Calculated properties

* InLiCs2Cl4 (P4mm, no. 99), on the lattice of Cs2LiAgCl4: GGA-PBEsol conduction-band effective mass 0.53 mₑ
* Ge3Sc2Se3Te3 (C2/m): r²SCAN conduction-band effective mass 0.64 mₑ